Computed values

## ordered PbS₀.₇₅Se₀.₂₅ (Pmmn)
WC results
calculated direct gap Eg,dir: 0.366 eV